Calculated properties

With transition-state theory on rev-vdW-DF2//r²SCAN+rVV10, we obtain for (cyclopentadienyl)tris(dimethylamido)hafnium adsorbed on β-Si3N4(0001) with 6.0 OH/nm² and 6.0 NH/nm² (1.50 nm² supercell, gas pressure 10 Pa) (remark: not checked against measurements; the slab has a lower form) a log10 of the equilibrium fractional coverage of the molecular (non-dissociated) precursor state at 250 °C, ignoring its reactions of -10.4.

Calculations on bis(ethylcyclopentadienyl)ruthenium adsorbed on a full inhibitor layer of pyridine (bound by pyridine + H* → C5H6N*; 1.4 per nm²), less one molecule per cell, on amorphous TiO2 with 4.1 OH/nm² (1.46 nm² supercell, gas pressure 10 Pa) with transition-state theory on optB88-vdW//r²SCAN+rVV10 (remark: not checked against measurements; one patch of a glass that a learned potential made; with estimated vibrations) yield a log10 of the equilibrium fractional coverage of the molecular (non-dissociated) precursor state at 250 °C, ignoring its reactions of -4.2.

With transition-state theory on rev-vdW-DF2//r²SCAN+rVV10, we obtain for tetraisopropoxohafnium adsorbed on a full inhibitor layer of butanethiol (bound by BuSH → C4H9S* + ½ H2; 6.1 per nm²) on bare Cu(111) (1.48 nm² cell, gas at 10 Pa) (remark: not checked against measurements; with estimated vibrations) a log10 of the equilibrium fractional coverage of the molecular (non-dissociated) precursor state at 250 °C, ignoring its reactions of -10.7.

Calculations on Si2Cl6 adsorbed on a full inhibitor layer of butanethiol (bound by BuSH → C4H9* + S* + ½ H2; 2.7 per nm²) on clean (110) facet of W (1.48 nm² supercell, gas pressure 10 Pa) with transition-state theory on r²SCAN+rVV10 (remark: not checked against measurements; with estimated vibrations) yield a log10 of the equilibrium fractional coverage of the molecular (non-dissociated) precursor state at 400 °C, ignoring its reactions of -8.9.

Calculations on (dimethylamino)trimethylsilane adsorbed on amorphous SiO2 with 4.1 Si-CH3 groups/nm² (1.45 nm² supercell, gas pressure 10 Pa) with transition-state theory on HSE06-D3(BJ)//r²SCAN+rVV10 (remark: not checked against measurements; one patch of a glass that a learned potential made; the slab may have a lower form) yield a log10 of the equilibrium fractional coverage of the molecular (non-dissociated) precursor state at 250 °C, ignoring its reactions of -7.0.

With transition-state theory on r²SCAN+rVV10, we obtain for tetraisopropoxohafnium adsorbed on a full inhibitor layer of butanethiol (bound by BuSH → C4H9S* + ½ H2; 5.7 per nm²), less one molecule per cell, on clean (0001) facet of Ru (1.57 nm² supercell, gas pressure 10 Pa) (remark: not checked against measurements; with estimated vibrations) a log10 of the equilibrium fractional coverage of the molecular (non-dissociated) precursor state at 250 °C, ignoring its reactions of -6.9.

With transition-state theory on ωB97M-V//r²SCAN+rVV10, we obtain for (dimethylamino)trimethylsilane adsorbed on OH-terminated monoclinic HfO2(-111) (2.3 terminal and 2.3 bridging OH nm⁻²) (1.31 nm² supercell, gas pressure 10 Pa) (remark: not checked against measurements) a log10 of the equilibrium fractional coverage of the molecular (non-dissociated) precursor state at 250 °C, ignoring its reactions of -4.1.

Calculations on bis(tert-butylimido)bis(dimethylamido)molybdenum adsorbed on a full inhibitor layer of acetylacetone (enol) (bound by Hacac + OH* → C5H7O2* + H2O; 3.6 per nm²), less one molecule per cell, on amorphous Al2O3 with 7.2 OH/nm² (1.11 nm² supercell, gas pressure 10 Pa) with transition-state theory on HSE06-D3(BJ)//r²SCAN+rVV10 (remark: not checked against measurements; crowded by its periodic images; one patch of a glass that a learned potential made; the slab has a lower form; with estimated vibrations) yield a log10 of the equilibrium fractional coverage of the molecular (non-dissociated) precursor state at 250 °C, ignoring its reactions of -6.1.

Calculations on MoO2Cl2 adsorbed on a full inhibitor layer of butylphosphonic acid (bound by BuPO3H2 → PC4H10O3* + ½ H2; 5.9 per nm²) on bare Mo(110) (1.54 nm² cell, gas at 10 Pa) with transition-state theory on rev-vdW-DF2//r²SCAN+rVV10 (remark: not checked against measurements; the adsorbed precursor is ionized, so this holds only at about one per cell; with estimated vibrations) yield a log10 of the equilibrium fractional coverage of the molecular (non-dissociated) precursor state at 400 °C, ignoring its reactions of -8.5.

Calculations on HfCl4 adsorbed on a full inhibitor layer of aniline (bound by aniline + OH* → C6H6N* + H2O; 4.2 per nm²), less one molecule per cell, on Cu2O(100) with 5.6 bridging OH per nm² (a model of copper's native oxide) (1.43 nm² cell, gas at 10 Pa) with transition-state theory on rev-vdW-DF2//r²SCAN+rVV10 (remark: not checked against measurements; with estimated vibrations) yield a log10 of the equilibrium fractional coverage of the molecular (non-dissociated) precursor state at 250 °C, ignoring its reactions of -3.8.